DFT results

A Zn atom (bonded to 4 O; 3.41 Å from the defect) at an O vacancy (charge +2; the missing O was bonded to 2 Ga and 1 Zn; nearest metals Zn at 2.2 Å, Ga at 2.9 Å, Ga at 3.4 Å, Ga at 3.4 Å and Zn at 3.4 Å) in amorphous oxide of Ga and Zn in the atomic ratio 2:1 was studied in HSE06 on r2SCAN geometries (remark: such values missed their lab check; a learned potential made the glass; includes a lasting rearrangement of the glass), where its ⁶⁷Zn C_Q equals 22.7 MHz.
B3-type GaN with cation-site occupancies of 16.7% Sr and 16.7% Sn (zero stress, one Ga32Sr8Sn8N48 special quasirandom structure (SQS)) was studied in r2SCAN+rVV10 (remark: not checked against measurements), where its a-axis lattice constant equals 4.728 angstrom.
The etch step (*N)2(*NH)Si(NH2) + H2O(g) → (*N)2(*NH)Si(OH) + NH3(g) (H2O replacing NH2) on a-Si3N4 surface at coverages of 4.3 nm⁻² for NH2 and 4.3 nm⁻² for NH (reacting Si initially has N nearest neighbors at 1.71, 1.71, 1.81 and 1.85 Å and loses its bond to the one at 1.71 Å, 1.16 nm² cell) was studied in r2SCAN+rVV10 (remark: this method missed its lab check on barriers; its edge-sharing tetrahedra may be unusually reactive; one patch of a glass that a learned potential made; one site of one small amorphous model; other bonds change too; the surface is metastable, as it has a lower form), where its activation energy from the adsorbed state equals 1.63 eV.
Within r2SCAN+rVV10, a C atom (in a molecule with no bond to the surface; bonded to H, N and 2 C; one of 2 alike) of intact adsorbed SiH3(NiPr2) on clean Ir(111) surface (adsorbed at an areal density of 0.98/nm²) (remark: at best metastable, as a reacted form is lower) is found to have a C–H bond length of 1.11 angstrom, a C–N bond length of 1.47 angstrom, a d(C–C) of 1.52 angstrom and a z − z(top heavy atom of the adsorbate-free surface) of 3.4 angstrom.
a substrate-free ZrO2 film 6 cation layers thick, cut parallel to the (-111) plane of the monoclinic P21/c crystal (with 2 H2O taken up on each face, doped with 1 La for Zr and 1 interstitial H per 44 Å² cell, dopants in the second cation layer) was studied in r2SCAN+rVV10 (remark: not checked against measurements), where its mean doping-induced bond-vector change in cation layer 1 from the dopant-side face equals 0.12 angstrom, its mean doping-induced bond-vector change in cation layer 2 from the dopant-side face equals 0.19 angstrom, its mean doping-induced bond-vector change in cation layer 3 from the dopant-side face equals 0.05 angstrom, its mean doping-induced bond-vector change in cation layer 4 from the dopant-side face equals 0.01 angstrom, its mean doping-induced bond-vector change in cation layer 5 from the dopant-side face equals 0.01 angstrom and its mean doping-induced bond-vector change in cation layer 6 from the dopant-side face equals 0.01 angstrom.
Within harmonic transition-state theory on RPBE//rev-vdW-DF2, surface decomposition of CH2CHCH2* to CH2CHCH* + H* on the Al termination of NiAl(100) is found to have a log10 k_fwd (s⁻¹) at 200 °C of 1.5, a log10 k_fwd (s⁻¹) at 300 °C of 3.6, a log10 k_fwd (s⁻¹) at 400 °C of 5.1 and a log10 of the reverse reaction rate per site in s⁻¹ at unit coverages and 300 °C of 3.3.
Ru on Zr's site in monoclinic ZrO2 (space group P21/c) (charge -3, spin 1/2, about C1 symmetry, nucleus: O with 1 Ru at 1.98 Å and 2 Zr at 1.98 to 2.08 Å, 1.98 Å from the atom with the most spin) was studied in HSE (remark: this charge is never the stable one), where its ¹⁷O Fermi contact term equals -1.62 MHz, its ¹⁷O anisotropic hfi parameter (A∥ − a)/2 equals -9.23 MHz, its ¹⁷O C_Q equals -2.11 MHz, its EFG asymmetry (V_xx − V_yy)/V_zz equals 0.42, its Voronoi atomic spin population ρ equals 0.060 electrons and its PAW-sphere p spin population of the atom equals 0.034 electrons.
A lanthanum atom occupying a silicon lattice site (La_Si) in IrSi (space group Pnma) was studied in r²SCAN (remark: not checked against measurements; may not be converged with the cell's size), where its solution energy of La relative to bulk La and bulk Si equals 3.10 eV.
Within r2SCAN+rVV10, the etch step (*O)2SiF2 + HF(g) + H2O(g) → (*O)SiF3 + *OH + H2O(g) (HF breaking the Si-O back bond, with H2O as the proton's relay) on α-quartz SiO2(0001) surface with 9.7 F atoms/nm² (supercell cross-section 1.44 nm²) (remark: the saddle may be that of another motion) is found to have a ZPE(TS) − ZPE(adsorbed reactant) of 0.00 eV and a zero-point energy correction to the TS energy with respect to the isolated reactants of 0.17 eV.
Within r²SCAN, La,Y-codoped t-HfO2 (P42/nmc) with 3.12% La and 3.12% Y on the cation sublattice and 1.56% of O sites vacant for charge compensation (zero stress, one Hf30LaYO63 special quasirandom structure (SQS)) (remark: the same calculation in r2SCAN+rVV10 missed its lab check; the tetragonal cell is distorted, and is tetragonal only on average) is found to have a relative energy with respect to the ferroelectric Pca2_1 phase of 22.7 meV per formula unit.
One impact of a neutral 25 eV H atom on initially bare Si(100), with buckled dimers (p(2×2)), after adding 10.2 Cl per nm² (incident along the normal, aimed at a point 0.1 Å from the highest Si atom, on a line that passes 1.85 Å from Cl 1.0 Å above the top and 0.10 Å from Si at the top, slab at 0 K, at the moment of the greatest force on the projectile) was studied in r²SCAN (remark: not checked against measurements; the pseudopotentials make the closest collision's repulsion too low; one trajectory, not a mean), where its potential energy U, with U = 0 for the slab at rest and the projectile infinitely far away equals 23.39 eV.
An O atom (bonded to 3 Ga; 3.39 Å from the defect) at interstitial H (charge -1; as a hydroxyl; nearest metals Ga at 2.4 Å, Zn at 2.4 Å, Ga at 2.5 Å, Ga at 2.5 Å and In at 2.8 Å) in amorphous InGaZnO_x (In/Ga/Zn molar ratio 1/4/1) was studied in r²SCAN (remark: not checked against measurements; a learned potential made the glass; metals trap two of the electrons, and in HSE06 such forms are almost never as stable as charge +1; without the cell's charged background, about 0.2 eV higher per unit of positive charge; with the core hole its sign may differ), where its initial-state oxygen 1s core-electron binding energy minus its mean value in the film without defects equals 0.22 eV and its initial-state contribution to the O 1s binding energy shift, referenced to the same atom with no defect present equals -0.07 eV.